Calculated properties

Q: What does transition-state theory on r²SCAN+rVV10 (no better than guessing on published processes) give for the initial uptake of bis(tert-butylimido)bis(dimethylamido)molybdenum after the inhibitor butylphosphonic acid (100 Pa; a layer with a one-molecule gap in each cell wherever it stays) on bare Mo(110) versus amorphous SiO2 with 4.1 OH per nm² (precursor at 10 Pa) (remark: this method missed its lab check on sticking probabilities; first steps on ideal surfaces, not a film's selectivity; one patch of a glass that a learned potential made; the slab has a lower form; this approach missed its lab check on selectivity; uptake on Mo(110) may be too low; uptake on SiO2 is rough)?
A: The log10 of the relative uptake rate on Mo(110) versus SiO2 at 150 °C is -50.7, the log10 of the relative uptake rate on Mo(110) versus SiO2 at 250 °C is -40.7 and the log10 of the relative uptake rate on Mo(110) versus SiO2 at 350 °C is -33.9.